According to DFT (PBEsol), the band of the Si-C stretch of CH3 bonded to Si (mixed with the wag of SiH2 bonded to C and Ge; one mode per cell) at the reacting site after the step SiH3CH3(g) → SiH2CH3* + H* (at the two atoms of one dimer (bare Ge and bare Ge)) on otherwise H-terminated Si(001)-2×1 (computational cell 2.4 nm² in area) (remark: the product may have lower forms) has a harmonic wavenumber of 697 1/cm. At the PBEsol at r2SCAN's lattice level, the Na-C pair (Na_{i}–C_{Si}) in alpha-quartz silica (charge +1, C1 symmetry, local vibrational mode: the 3rd highest of 5, in a phonon gap) (remark: its lab check passed, but had no case like this) shows a harmonic wavenumber of 932 1/cm.